Calculated properties

CdIn2SiO6 (R-3) was studied in PBEsol, where its bulk modulus K equals 158 GPa.
Within PBEsol, La2NiZn (Amm2) (remark: without LO-TO splitting) is found to have a maximum zone-center phonon frequency (no LO-TO splitting) of 182 1/cm.
Zr3SiSe (Cmcm) (+2.4% biaxial strain in the (001) plane) was studied in MACE-MPA-0 (machine-learned potential) (remark: without LO-TO splitting), where its maximum zone-center phonon frequency (no LO-TO splitting) equals 313 1/cm.
solid hydrogen peroxide (HO) (P41212) (+0.8% (110) biaxial strain) was studied in r2SCAN+D3(BJ) (remark: without LO-TO splitting), where its maximum zone-center phonon frequency (no LO-TO splitting) equals 3362 1/cm.
Within r²SCAN, sphalerite ZnSe is found to have a unit cell dimension a of 5.665 angstrom, a mass density of 5.273 g/cm3, an average nearest-neighbor distance of 2.453 angstrom and a minimum pair distance r_min around Zn sites of 2.453 angstrom. Experimentally, ZnSe (F-43m) has a = 5.67 Å (298 K) and a density of 5.27 g/cm³ (Irtran 4).
Within r²SCAN, LuSc3B8 (P6/mmm) (remark: doubtful) is found to have a highest phonon frequency at q = 0 for the cell used in the calculation of 779.3 1/cm.
Within HSE06, ZnGeP2 (P-4m2) (+3% biaxial strain in the (001) plane) is found to have a theoretical E_gap of 0.7 eV. In experiments on unstrained ZnGeP2 (I-42d), the band gap is 2.2 eV.
Within r2SCAN-L, MgScAu2 (Fm-3m) is found to have a volume of 19 A^3/atom.
Within PBEsol+D3(BJ), CsRbInBr5 (Pmmm) is found to have a conduction-band effective mass of 0.39 mₑ.
Ta2Te3Se (P-3m1) was studied in optB86b-vdW, where its density of states within about 0.4 eV of the Fermi energy equals 0.545 states/eV per atom.
Within HSE06, ZnSnSb2 (I-42d) (+3.6% (001) biaxial strain) is found to have a strain energy of 18.48 meV per atom and a direction-averaged in-plane stress σip (positive for tension) of 2.561 GPa.
Within HSE06, wolframite NiWO4 (+1.5% (010) biaxial strain) (remark: not the ground state) is found to have a frequency of the lowest Γ-point optical mode (negative values denote imaginary frequencies) of 91.09 1/cm.
Pb2Cl5F (I4mm) was studied in HISS, where its theoretical E_gap equals 2.3 eV.
ZrTaIr2 (Pm) was studied in r2SCAN+SOC, where its volume equals 17 A^3/atom.
SrLaSbS (R3m) (constrained to the SrLaAsS lattice) was studied in r2SCAN+SOC, where its density of states within about 0.2 eV of the Fermi energy equals 0.041 states/eV per atom.
Hf6CNO (P312) (-3% uniaxial strain along [1-100]) was studied in PET-OMAD-S (machine-learned potential), where its volume equals 15 A^3/atom.
Within HISS, Nb2Ru (P-3m1) (at 2 GPa) (remark: without LO-TO splitting) is found to have a maximum zone-center phonon frequency (no LO-TO splitting) of 268 1/cm.
In3Ga2AlSb6 (C222) was studied in WC, where its volume equals 32 A^3/atom.
L12 ZrAl3 (Pm-3m) (at 12 GPa) was studied in SevenNet-0 (machine-learned potential) (remark: without LO-TO splitting), where its maximum zone-center phonon frequency (no LO-TO splitting) equals 337 1/cm.
Ba2CN2Br2 (C2/m) (-1% (001) biaxial strain) was studied in PET-MAD-S 1.6+D3(BJ) (machine-learned potential), where its strain energy equals 0.782 meV per atom and its direction-averaged in-plane stress σip (positive for tension) equals -0.462 GPa.
Within MS0, HfIrCuAl (F-43m) is found to have a formation energy of -0.7 eV atom⁻¹.
Within r²SCAN, Ba2SrIn (P4mm) is found to have an ab-plane ρ × λ of 22.45 10⁻¹⁶ Ω m² and a product of resistivity and electron mean free path along the c direction of 35.22 10⁻¹⁶ Ω m².
CdHgZn2Se4 (P-42m) was studied in Stillinger-Weber (force field), where its modulus of rigidity (Hill average) equals 25.67 GPa, its polycrystalline Young's modulus (Hill) equals 67.23 GPa, its c11 equals 88.67 GPa, its c12 equals 49.58 GPa, its c13 equals 42.61 GPa and its c33 equals 83.23 GPa.
Sr2PdPt (R3m) was studied in PBEsol, where its c13 equals 9.33 GPa, its c33 equals 27.52 GPa, its c44 equals 5.03 GPa, its isotropic Poisson ratio (VRH) equals 0.330, its aggregate compressional wave velocity VP equals 2.663 km/s and its transverse acoustic velocity vT in polycrystalline form equals 1.342 km/s.
CuBiZrS4 (Imma) (P = 1 GPa) was studied in HSE06, where its volume equals 22 A^3/atom.
Within SevenNet-l3i5 (machine-learned potential), Ca2Ni3As (R-3m) is found to have a modulus of rigidity (Hill average) of 42.53 GPa, a polycrystalline Young's modulus (Hill) of 112.0 GPa, a c11 of 169.2 GPa, a c12 of 67.99 GPa, a c13 of 71.26 GPa and a c33 of 157.9 GPa.
Tl2PdHgCl6 (C2/m) was studied in r²SCAN, where its shortest bond length from Hg to its first coordination sphere equals 2.318 angstrom and its longest center-to-vertex distance in the Hg coordination polyhedron equals 2.318 angstrom.
Within SG4, MgZrIrTl (F-43m) (remark: doubtful) is found to have a static dielectric constant of 38.
Within BEEF-vdW, Ti6ZnSn (Pm-3) is found to have a density of states within about 0.2 eV of the Fermi energy of 1.279 states/eV per atom.
ZnZrTa (Cmme) was studied in r²SCAN (remark: doubtful), where its bulk modulus K equals 124 GPa.
Within PET-OMAD-S (machine-learned potential), La2YFe3Si6 (C2/m) (applied [100]–[010] shear of +3.38%) is found to have a frequency of the lowest Γ-point optical mode (negative values denote imaginary frequencies) of 59.43 1/cm.
Te (P3121) (-1% uniaxial strain along [0001]) was studied in HSE06, where its frequency of the lowest Γ-point optical mode (negative values denote imaginary frequencies) equals 82.66 1/cm.